First-principles data

Calculations on a sheet of InGaSe2 (two layers, turned 180°, Se over a hollow) with HSE06 (remark: doubtful) yield a VBM depth below vacuum of 5.75 eV.
Calculations on an isolated sheet of PbI2 (two layers, turned 180°, I over a deeper I) with SCAN yield a VBM depth below vacuum of 6.60 eV.
With LDA, we obtain for a sheet of Si3H (two layers, parallel, H over Si) a VBM depth below vacuum of 4.74 eV.
Calculations on an isolated sheet of WSTe (two layers, parallel, S over W) with PBE+D3(BJ) (remark: doubtful) yield a VBM depth below vacuum of 3.21 eV.
Calculations on an isolated sheet of ZrS2 with r2SCAN yield a VBM depth below vacuum of 6.71 eV.
Calculations on an isolated sheet of WSSe (two layers, parallel, S over Se) with PBE+D3(BJ) (remark: doubtful) yield a VBM depth below vacuum of 4.38 eV.
With PBE+D3(BJ), we obtain for an isolated sheet of BiSbS3 (two layers, turned 180°, S over Bi) (remark: doubtful) a VBM depth below vacuum of 5.92 eV.
With r2SCAN, we obtain for an isolated sheet of ZrSSe (two layers, turned 180°, S over Zr) (remark: doubtful) a VBM depth below vacuum of 6.15 eV.